{"formula": "Pd2AuTe4", "sg": "C2/m", "xc": "r2SCAN+rVV10", "palladium 4d density of states at the Fermi energy per eV per palladium atom": 0.38, "gold 5d density of states at the Fermi energy per eV per gold atom": 0.14, "tellurium 5s density of states at the Fermi energy per eV per tellurium atom": 0.033, "tellurium 5p density of states at the Fermi energy per eV per tellurium atom": 0.59}
{"formula": "Fe3Ni3Pt2", "sg": "Pmmm, #47", "xc": "r²SCAN", "Drude plasma energy ħΩ_p [eV]": 5.76, "Fermi-surface rms average of vF [×10⁵ m/s]": 5.43, "product of electrical resistivity ρ and carrier mean free path λ [×10⁻¹⁶ Ω m²]": 10.6, "ωp,min [eV]": 5.53, "largest intraband plasma frequency [eV]": 5.88, "resistivity × MFP along the best axis [×10⁻¹⁶ Ω m²]": 9.87}
{"formula": "RbBeInF4", "sg": "P21/m", "xc": "HSE", "theoretical minimum direct energy gap [eV]": 3.49, "theoretical Eg^SOC [eV]": 3.29}
{"formula": "Ag3Cu2Zn7", "sg": "P2/m, #10", "xc": "r²SCAN", "n(Cu 3d) per atom summed over filled states": 9.8, "DOS-weighted average of E − EF over occupied Cu 3d states [eV]": -3.12, "n(Ag 4d) per atom summed over filled states": 9.9, "DOS-weighted average of E − EF over occupied Ag 4d states [eV]": -5.38, "n(Zn 3d) per atom summed over filled states": 10, "DOS-weighted average of E − EF over occupied Zn 3d states [eV]": -7.79}
{"formula": "Ca2Rh3Si", "sg": "R-3m", "xc": "r²SCAN", "mean Bader atomic volume of calcium [Å3]": 12.4, "mean Bader atomic volume of rhodium [Å3]": 20.8, "mean Bader atomic volume of silicon [Å3]": 15.2}
{"formula": "O4Sr3Zn", "sg": "Cmmm, #65", "xc": "r2SCAN+SOC", "SOC-induced valence-band spin splitting [meV]": 0.00, "VB spin-splitting coefficient α [eV Å]": 0.00, "energy separation of the spin-split conduction bands [meV]": 0.00, "conduction-band spin-splitting constant α [eV Å]": 0.00}
{"formula": "Cl5Fr4K", "sg": "Immm, #71", "xc": "r2SCAN+rVV10", "average electron effective mass [m0]": 0.38}
{"formula": "Br3OSc2", "sg": "C2/m, #12", "xc": "r2SCAN+rVV10", "Vzz(O) [×10²¹ V/m²]": -0.70, "O-site field-gradient asymmetry parameter": 0.46, "size of the O NMR quadrupolar coupling CQ [MHz]": 0.431, "highest-frequency O NQR line [MHz]": 0.125}
{"formula": "As4CoCr3", "sg": "P2/m, #10", "xc": "r²SCAN", "N(EF) [per eV per atom]": 0.39}
{"formula": "CoK2O8Si3", "sg": "P1, #1", "xc": "r2SCAN+U", "average Bader charge of K [e]": 0.88, "average Bader charge of Co [e]": 1.39, "average Bader charge of Si [e]": 3.32, "average Bader charge of O [e]": -1.64}
{"formula": "HfIrK2O6", "sg": "Fm-3m, #225", "xc": "r²SCAN", "minimum Ir–O interatomic distance [Å]": 1.92, "minimum Hf–O interatomic distance [Å]": 2.07, "minimum K–O interatomic distance [Å]": 2.82}
{"formula": "Ba2CeInS5", "sg": "Cmc21, #36", "xc": "r2SCAN+rVV10", "cell volume per atom [Å^3/atom]": 27.3}